Simulation summary

Formula & Space group & Case & Method & Calculated band gap [eV] \\
\hline
Ag$_4$TeO$_5$ & P-1 & (010) biaxial strain, ε = +2% & PBEsol0 & 1.52 \\